According to PBEsol, the band of the umbrella of CH3 bonded to C (one mode per cell) at the reacting site after the step Hf-O-H* + ZnEt2 → Hf-O-ZnEt* + C2H6 (earlier: HfCl4 binds at O-H and loses Cl as HCl, then H2O replaces the grafted group's Cl with OH, releasing HCl (three times)) on α-cristobalite SiO2(101) with 4.9 single silanols per nm² (1.6 nm² cell) (remark: such values missed their lab check in r2SCAN+rVV10; another conformer than in r2SCAN+rVV10; the product may have lower forms) has a harmonic frequency ω of 1341 cm^-1.